First-principles data

Crystal; System; Theory; Remark; Harmonic frequency [cm^-1]; Harmonic frequency ω of the deuterated analog (D for H) [cm^-1]
α-cristobalite SiO2(101) surface with 4.9 single silanol groups per nm²; "band of the skeletal bend at CH bonded to two C and Hf (mixed with the skeletal bend at C bonded to three C and Hf; Hf-C stretch of CH bonded to two C and Hf; the 3rd highest in wavenumber of 3 such; one mode per cell) at the reacting site after the step O-H* + Hf(MeCp)2Me(OMe) → O-Hf(MeCp)Me(OMe)* + MeCpH, 1.6 nm² cell"; r2SCAN+rVV10; "such values missed their lab check in r2SCAN+rVV10; the product may have lower forms"; 357; 328